## polar o-phase (Pca21) Hf₀.₅Zr₀.₅O₂ (101) film with 8 layers of metal ions and vacuum on both sides, c as the polar axis, Hf layers alternating with Zr layers, each surface carrying 3 adsorbed H₂O per 37 Å²
r2SCAN+rVV10 results
remark: not checked against measurements; it may have no barrier to the lower form; only metastable
average metal–oxygen bond distance for O bonded to 3 cations at the positively poled surface: 2.09 Å
average Bader charge of O_3c on the P+ surface: -1.32 e
average M–OH bond length for OH attached to 1 metal center at the P+ surface: 2.12 Å
average Bader charge of OH coordinated to 1 cation on the positively polarized surface: -0.71 e
mean bond length ⟨d⟩ between OH and its 2 cation neighbours on the face with positive bound charge: 2.17 Å
mean Bader charge of μ_2-OH on the face at the positive end of the polarization: -0.70 e